First-principles data

(111) cubic La6In2N surface (space group Fm-3m), 5.8 Å film by r2SCAN => mean distance to the nearest neighbour 2.733 Å, distance between the film's outermost nuclei 3.031 Å, shortest distance between two atoms 2.511 Å
(11-20) rhombohedral Ru2Ni2Cu3 surface (space group R3m), 6.4 Å film by PBEsol => mean distance to the nearest neighbour 2.426 Å, distance between the film's outermost nuclei 4.956 Å, shortest distance between two atoms 2.389 Å
Ni3Au2CuSn6 (space group P-31m), (11-20) surface, 10.6 Å film by r2SCAN => mean distance to the nearest neighbour 2.574 Å, distance between the film's outermost nuclei 9.336 Å, shortest distance between two atoms 2.520 Å
(10-11) rhombohedral RhPt4 surface (space group R-3m), 4.8 Å film by r2SCAN => mean distance to the nearest neighbour 2.559 Å, distance between the film's outermost nuclei 3.390 Å, shortest distance between two atoms 2.531 Å
(100) tetragonal Y4AsTe3 surface (space group I4/mmm), 9.0 Å film by r2SCAN => mean distance to the nearest neighbour 2.908 Å, distance between the film's outermost nuclei 6.571 Å, shortest distance between two atoms 2.716 Å
(001) monoclinic calcium metavanadate surface (space group C2/c), 5.6 Å film by HSE06 => mean distance to the nearest neighbour 1.719 Å, distance between the film's outermost nuclei 7.338 Å, shortest distance between two atoms 1.565 Å
ruthenium diboride, slab cut parallel to the (100) plane, about 10 Å thick, with Co for the outermost Ru by PBEsol => mean distance to the nearest neighbour 1.875 Å, height between the outermost atoms 8.359 Å, distance from a replaced site to the nearest atom of the rest of the film 1.954 Å
(010) monoclinic Cs2SrPb2Se4 surface (space group C2/m), 8.6 Å film by HSE06 => mean distance to the nearest neighbour 2.920 Å, distance between the film's outermost nuclei 7.375 Å, shortest distance between two atoms 2.593 Å
Ca2SnS4 (space group Pbam), (100) surface, 10.6 Å film by HSE06 => mean distance to the nearest neighbour 2.599 Å, distance between the film's outermost nuclei 10.31 Å, shortest distance between two atoms 2.426 Å
(100) tetragonal ScRu2Ga2 surface (space group P4/mbm), 10.6 Å film by r2SCAN => mean distance to the nearest neighbour 2.545 Å, distance between the film's outermost nuclei 9.333 Å, shortest distance between two atoms 2.445 Å
(100) tetragonal TbRh2B2C surface (space group I4/mmm), 5.6 Å film by PBEsol => mean distance to the nearest neighbour 1.873 Å, distance between the film's outermost nuclei 3.751 Å, shortest distance between two atoms 1.458 Å
(110) tetragonal Ti4NiZn surface (space group P4/mmm), 6.3 Å film by r2SCAN => mean distance to the nearest neighbour 2.621 Å, distance between the film's outermost nuclei 4.238 Å, shortest distance between two atoms 2.425 Å
BaLaAu2Sn2 (space group P-3m1), (11-20) surface, 4.8 Å film by r2SCAN => mean distance to the nearest neighbour 2.918 Å, distance between the film's outermost nuclei 3.080 Å, shortest distance between two atoms 2.761 Å
(11-20) rhombohedral PbSnTe2 surface (space group R-3m), 6.7 Å film by r2SCAN => mean distance to the nearest neighbour 3.036 Å, distance between the film's outermost nuclei 4.490 Å, shortest distance between two atoms 2.938 Å
Fe3CoNi, slab cut parallel to the (11-20) plane, about 7 Å thick, with Mn for the outermost Fe by PBEsol => mean distance to the nearest neighbour 2.375 Å, height between the outermost atoms 6.751 Å, distance from a replaced site to the nearest atom of the rest of the film 2.405 Å
(010) monoclinic Ga3Al2P2Sb3 surface (space group Cm), 8.3 Å film by r2SCAN => mean distance to the nearest neighbour 2.432 Å, distance between the film's outermost nuclei 7.055 Å, shortest distance between two atoms 2.324 Å
V, (0001) film, about 11 Å thick, with Mn for the outermost V by PBEsol => mean distance to the nearest neighbour 2.381 Å, height between the outermost atoms 9.309 Å, distance from a replaced site to the nearest atom of the rest of the film 2.113 Å
(11-20) trigonal ScHfN surface (space group P3m1), 6.4 Å film by r2SCAN => mean distance to the nearest neighbour 2.096 Å, distance between the film's outermost nuclei 4.893 Å, shortest distance between two atoms 2.003 Å
(001) cubic NiBiSe surface (space group P2_13), 6.1 Å film by r2SCAN => mean distance to the nearest neighbour 2.429 Å, distance between the film's outermost nuclei 5.170 Å, shortest distance between two atoms 2.294 Å
(100) TlSe-type InGaSe2 surface, 12.2 Å film by r2SCAN => mean distance to the nearest neighbour 2.540 Å, distance between the film's outermost nuclei 10.68 Å, shortest distance between two atoms 2.410 Å
(100) tetragonal ScFe4P2 surface (space group P4_2/mnm), 10.2 Å film by PBEsol => mean distance to the nearest neighbour 2.292 Å, distance between the film's outermost nuclei 9.637 Å, shortest distance between two atoms 2.203 Å
(100) tetragonal Y2ScGe2 surface (space group P4/mbm), 7.3 Å film by r2SCAN => mean distance to the nearest neighbour 2.754 Å, distance between the film's outermost nuclei 6.056 Å, shortest distance between two atoms 2.567 Å
BaAuGa2, slab cut parallel to the (001) plane, about 14 Å thick (on the ordered crystal's own axes), with In for the outermost Ga by PBEsol => mean distance to the nearest neighbour 2.833 Å, height between the outermost atoms 13.80 Å, distance from a replaced site to the nearest atom of the rest of the film 2.810 Å
(010) orthorhombic CaNiAl surface (space group Pbcm), 15.0 Å film by r2SCAN => mean distance to the nearest neighbour 2.568 Å, distance between the film's outermost nuclei 14.12 Å, shortest distance between two atoms 2.324 Å
(010) orthorhombic Ba3Sr2Pd surface (space group Immm), 9.3 Å film by r2SCAN => mean distance to the nearest neighbour 3.518 Å, distance between the film's outermost nuclei 6.552 Å, shortest distance between two atoms 3.066 Å
(110) tetragonal calcium silicon nitride surface (space group I-42d), 5.5 Å film by HSE06 => mean distance to the nearest neighbour 1.866 Å, distance between the film's outermost nuclei 4.360 Å, shortest distance between two atoms 1.636 Å
rhombohedral Na2TcI6 (space group R-3), free-standing 2D crystal, 2 layers by r²SCAN+rVV10 => mean distance to the nearest neighbour 2.796 Å, height between the outermost atoms 9.348 Å, mean spacing of the layers 6.175 Å
(100) tetragonal MoCo3Ni4 surface (space group I4/mmm), 8.7 Å film by r2SCAN => mean distance to the nearest neighbour 2.439 Å, distance between the film's outermost nuclei 7.325 Å, shortest distance between two atoms 2.402 Å
(100) orthorhombic cesium iodate surface (space group Pmn2_1), 13.1 Å film by HSE06 => mean distance to the nearest neighbour 2.062 Å, distance between the film's outermost nuclei 12.17 Å, shortest distance between two atoms 1.785 Å
hexagonal AsSeCl (space group P6_3mc), free-standing 2D crystal, 3 layers by r²SCAN+D3(BJ) => mean distance to the nearest neighbour 2.623 Å, height between the outermost atoms 15.34 Å, mean spacing of the layers 6.127 Å
(010) monoclinic FeSbSe surface (space group P2_1/c), 9.0 Å film by r2SCAN => mean distance to the nearest neighbour 2.362 Å, distance between the film's outermost nuclei 7.928 Å, shortest distance between two atoms 2.263 Å
(001) monoclinic Hf2RuAu6 surface (space group C2/m), 6.2 Å film by r2SCAN => mean distance to the nearest neighbour 2.783 Å, distance between the film's outermost nuclei 4.320 Å, shortest distance between two atoms 2.642 Å